First-principles data

Sr2SnSbS5 (Cmc21, No. 36)
functional: r²SCAN+rVV10
Drude plasma energy ħΩ_p: 2.33 eV
RMS Fermi velocity: 5.01 ×10⁵ m/s
ρλ: 55.7 ×10⁻¹⁶ Ω m²
smallest intraband plasma frequency: 0.26 eV
maximum Drude plasma frequency: 3.95 eV
resistivity–mean free path product along the best axis: 20.3 ×10⁻¹⁶ Ω m²

RbSeO2F (P21/m, No. 11)
functional: r2SCAN
atomic volume: 20.2 A^3/atom

CaIrPdGa2 (P4/nmm, No. 129)
functional: r2SCAN
real relative permittivity (n² − k²) at 633 nm: -9.0
ε″(633 nm): 18

CaYPd4 (F-43m)
functional: r2SCAN
electric field gradient Vzz at Ca: 0.00 ×10²¹ V/m²
electric field gradient Vzz at Y: 0.00 ×10²¹ V/m²
electric field gradient Vzz at Pd: -10.4 ×10²¹ V/m²
quadrupole asymmetry parameter for palladium: 0.00
modulus of the palladium nuclear quadrupole coupling e²Qq/h: 167 MHz
highest ν_NQR(Pd): 50.0 MHz

Cs2InAlSe4 (C2, No. 5)
functional: HSE06
calculated E_gap: 3.30 eV

Mo2O2(PO4)(P2O7) (P-1, No. 2)
functional: r²SCAN+U
E_f: -2.23 eV/atom

SrZrO3 (P4mm)
functional: r²SCAN shifted to the HSE06 gap
ordinary index no at 589 nm (E ⊥ c): 2.00
refractive index along the c axis at 589 nm: 1.99

ZnGaAlO4 (Imma, No. 74)
functional: GW (G0W0@r²SCAN)
calculated E_gap: 5.97 eV

CuAl (Cm, No. 8)
functional: r2SCAN
calculated E_gap: 0.00 eV
observed: CuAl (body-centered orthorhombic): band gap 0 eV (metallic, no gap)

Sc8Au2C3N3 (P-3m1, No. 164)
functional: r2SCAN
atomic volume: 14.2 A^3/atom

La2YAuTe5 (Cmc21, No. 36)
functional: HSE06
calculated E_gap: 0.46 eV

BaSrMnS3 (Pnma)
functional: HSE06
calculated E_gap: 2.77 eV